GGA-PBEsol gives NiNb3Si3 [Immm, no. 71] an E_f of -0.72 eV atom⁻¹.
r²SCAN predicts that Al8Cu4Nb [I4/mmm, no. 139] has an E_f of -0.19 eV atom⁻¹.
r²SCAN gives Mo6ScS8 [R-3, no. 148] an E_f of -0.99 eV atom⁻¹.
r²SCAN gives ZrMgBi2O6 [R3, no. 146] an E_f of -2.31 eV atom⁻¹.
HSE06+D3 gives In2CdTe2O10 [P42/mnm, no. 136] an E_f of -1.27 eV atom⁻¹.
r²SCAN gives AlZrPd2 [R-3m, no. 166] an E_f of -0.83 eV atom⁻¹.
r²SCAN predicts that CsNa5O3 [Cmc21] has an E_f of -1.24 eV atom⁻¹.
HSE06+D3 gives AlIn2AsSe3 [Cm, no. 8] an E_f of -0.62 eV atom⁻¹.
r²SCAN gives Re2ThB2 [Fddd, no. 70] an E_f of -0.34 eV atom⁻¹.
r2SCAN+rVV10 gives Sn2EuSb2 [P-3m1, no. 164] an E_f of -0.44 eV atom⁻¹.
r2SCAN+rVV10 predicts that GdOBr [R-3m] has an E_f of -3.17 eV atom⁻¹.
r²SCAN gives PtRb2F6 [P-3m1, no. 164] an E_f of -2.39 eV atom⁻¹.
optB86b-vdW gives WTeSe [C2/m, no. 12] an E_f of -0.24 eV atom⁻¹.
r2SCAN+D4 predicts that ThPBr [Pmmn, no. 59] has an E_f of -1.63 eV atom⁻¹.
HSE06+D3 gives GaInSeS2 [Cmc21, no. 36] an E_f of -0.73 eV atom⁻¹.
r2SCAN+rVV10 gives GaCl [Cmcm, no. 63] an E_f of -0.79 eV atom⁻¹.
r²SCAN predicts that Ir2MnGe [Fm-3m] has an E_f of -0.31 eV atom⁻¹.
r2SCAN+rVV10 predicts that TlI [Cmcm, no. 63] has an E_f of -0.72 eV atom⁻¹. Experiment gives it a formation enthalpy of -124 kJ/mol.
r²SCAN gives Al6ReH [Cmcm, no. 63] (non-spin-polarized) an E_f of -0.13 eV atom⁻¹.
DFT-LDA gives LaSb2O4Cl [P4/mmm, no. 123] an E_f of -2.25 eV atom⁻¹.
r²SCAN gives SnPt2Mg2Si [I-42d, no. 122] an E_f of -0.68 eV atom⁻¹.
GGA-PBEsol predicts that Ni6SbTe2 [I4mm, no. 107] has an E_f of -0.19 eV atom⁻¹.
r²SCAN gives Al2Cs2Sb2O7 [P-3m1, no. 164] an E_f of -2.33 eV atom⁻¹.
r2SCAN+rVV10 predicts that HfLi2I6 [R-3, no. 148] has an E_f of -1.20 eV atom⁻¹.